Simulation summary

zincblende Si0.5Ge0.5, Ni_Si defect, an ordered alloy, charge +1, spin 1/2, about C3v symmetry, nucleus: Si with 4 Ge at 2.39 to 2.41 Å, 3.94 Å from the atom with the most spin, mean of 3 alike by HSE06 (remark: sensitive to the k-mesh) -> net spin on the atom (in its Voronoi cell) 0.030 electrons, net s spin on the atom (in its PAW sphere) 0.002 electrons, net p spin on the atom (in its PAW sphere) 0.011 electrons, net d spin on the atom (in its PAW sphere) 0.001 electrons
β-Si3N4, V_N-Hf_Si, charge 0, spin 1/2, on the N site with 3 Si at a mean 1.73 Å, about Cs symmetry, nucleus: Si with 3 N at 1.75 Å, 2.76 Å from the atom with the most spin by HSE06 -> net spin on the atom (in its Voronoi cell) 0.207 electrons, net s spin on the atom (in its PAW sphere) 0.038 electrons, net p spin on the atom (in its PAW sphere) 0.062 electrons, net d spin on the atom (in its PAW sphere) 0.009 electrons
o-HfO2 [Pca2_1, orthorhombic], Sc_Hf-Al_Hf, charge -1, spin 1/2, about C1 symmetry, nucleus: Sc with 7 O at 2.04 to 2.57 Å, part of the defect, 2.57 Å from the atom with the most spin by HSE06 (remark: this charge is never the stable one; the electron may be partly the host's own) -> net spin on the atom (in its Voronoi cell) -0.002 electrons, net s spin on the atom (in its PAW sphere) -0.001 electrons, net d spin on the atom (in its PAW sphere) -0.002 electrons
HfSiO4 [I41/amd], Mn on Hf's site, charge 0, spin 3/2, about C2v symmetry, nucleus: Mn with 6 O at 1.91 to 2.11 Å, part of the defect and with the most spin by DD-PBE0 on HSE06 geometries -> net spin on the atom (in its Voronoi cell) 3.157 electrons
zincblende InP, P_In-C_P, charge 0, spin 1/2, about Cs symmetry, nucleus: P with 4 In at 2.56 to 2.57 Å, 4.33 Å from the atom with the most spin by DD-PBE0 on HSE06 geometries -> net spin on the atom (in its Voronoi cell) 0.029 electrons
C [Fd-3m], N on C's site next to S on C's site, charge +2, spin 1/2, about C3v symmetry, nucleus: C with 3 C at 1.52 to 1.53 Å and 1 S at 1.68 Å, 2.95 Å from the atom with the most spin, mean of 3 alike by r2SCAN on HSE06 geometries -> net spin on the atom (in its Voronoi cell) 0.001 electrons
4H-SiC [P63mc], As on Si's site next to Be on Si's site, 4H polytype, charge 0, spin 1/2, on the hexagonal site of Si and the quasi-cubic site of Si, about C1 symmetry, nucleus: Si with 4 C at 1.86 to 1.90 Å, 1.86 Å from the atom with the most spin, the 3rd highest in isotropic coupling's size of 3 such by r2SCAN on HSE06 geometries -> net spin on the atom (in its Voronoi cell) 0.001 electrons
monoclinic ZrO2 [P2_1/c, monoclinic], F_i-Nb_Zr, charge -1, spin 1/2, about C1 symmetry, nucleus: Zr with 7 O at 2.05 to 2.30 Å, 3.38 Å from the atom with the most spin by r2SCAN on HSE06 geometries -> net spin on the atom (in its Voronoi cell) 0.004 electrons
tetragonal ZrSiO4 [I4_1/amd, tetragonal], V_Si-V_O, charge -3, spin 1/2, about Cs symmetry, nucleus: Si with 4 O at 1.63 to 1.64 Å, 2.93 Å from the atom with the most spin by DD-PBE0 on HSE06 geometries -> net spin on the atom (in its Voronoi cell) 0.007 electrons
wurtzite GaN [P63mc], W on Ga's site, charge +2, spin 1/2, about Cs symmetry, nucleus: W with 4 N at 1.91 to 1.94 Å, part of the defect and with the most spin by PBEsol on HSE06 geometries -> net spin on the atom (in its Voronoi cell) 0.630 electrons
A-La2O3, N_O-N_O, charge +2, spin 1, on the O site with 6 La at a mean 2.73 Å and the O site with 4 La at a mean 2.39 Å, about Cs symmetry, nucleus: La with 6 O at 2.31 to 2.86 Å and 1 N at 2.70 Å, 2.7 Å from the atom with the most spin, mean of 2 alike by PBEsol on HSE06 geometries -> net spin on the atom (in its Voronoi cell) 0.044 electrons
β-Ga2O3 [C2/m, monoclinic], Mo_Ga defect, charge +2, spin 1/2, on the Ga site with 6 O at a mean 2.00 Å, about Cs symmetry, nucleus: Mo with 6 O at 1.90 to 2.09 Å, part of the defect and with the most spin by DD-PBE0 on HSE06 geometries -> net spin on the atom (in its Voronoi cell) 0.818 electrons
BN [F-43m], vanadium (V, which isn't a vacancy) on B's site, charge -1, spin 3/2, about C3v symmetry, nucleus: V with 4 N at 1.85 to 1.86 Å, part of the defect and with the most spin by r2SCAN on HSE06 geometries -> net spin on the atom (in its Voronoi cell) 2.127 electrons
diamond cubic Si, Co_i-Ga_Si, charge 0, spin 1, about C3v symmetry, nucleus: Ga with 4 Si at 2.35 to 2.45 Å and 1 Co at 2.43 Å, part of the defect, 2.43 Å from the atom with the most spin by r2SCAN on HSE06 geometries -> net spin on the atom (in its Voronoi cell) 0.072 electrons
wurtzite AlN, Ni_Al defect, charge -1, spin 1, about Cs symmetry, nucleus: Ni with 4 N at 2.01 to 2.03 Å, part of the defect and with the most spin by PBEsol on HSE06 geometries -> net spin on the atom (in its Voronoi cell) 1.443 electrons
cubic Y2O3, Ti_Y defect, charge 0, spin 1/2, on the Y site with 6 O at a mean 2.28 Å, about S6 symmetry, nucleus: Ti with 6 O at 2.14 to 2.16 Å, part of the defect and with the most spin by PBEsol on HSE06 geometries -> net spin on the atom (in its Voronoi cell) 0.846 electrons
zincblende GaP, H_i-O_P, charge +1, spin 1/2, about Cs symmetry, nucleus: Ga with 4 P at 2.36 Å, 3.74 Å from the atom with the most spin by DD-PBE0 on HSE06 geometries (remark: this charge is never the stable one) -> net spin on the atom (in its Voronoi cell) 0.019 electrons
α-Al2O3, Be_Al defect, charge +2, spin 3/2, about C3 symmetry, nucleus: Al with 6 O at 1.85 to 1.97 Å, 1.92 Å from the atom with the most spin, mean of 3 alike by PBEsol on HSE06 geometries -> net spin on the atom (in its Voronoi cell) -0.003 electrons
rutile TiO2 [P4_2/mnm, tetragonal], Ru_Ti defect, charge +3, spin 1/2, about Cs symmetry, nucleus: Ti with 6 O at 1.88 to 2.14 Å, 3.68 Å from the atom with the most spin, mean of 4 alike by DD-PBE0 on HSE06 geometries -> net spin on the atom (in its Voronoi cell) 0.003 electrons
HfZrO4 [Pc], Al on Zr's site next to W on Hf's site, polar orthorhombic phase, Hf and Zr in alternate (001) planes, charge -2, spin 3/2, about C1 symmetry, nucleus: W with 6 O at 2.08 to 2.24 Å, part of the defect and with the most spin by PBEsol on HSE06 geometries -> net spin on the atom (in its Voronoi cell) 2.007 electrons
rutile SnO2 [P42/mnm], Sb on Sn's site next to Zn on Sn's site, charge 0, spin 1/2, about Cs symmetry, nucleus: Sn with 6 O at 2.02 to 2.10 Å, 4.8 Å from the atom with the most spin, mean of 2 alike by PBEsol on HSE06 geometries -> net spin on the atom (in its Voronoi cell) -0.001 electrons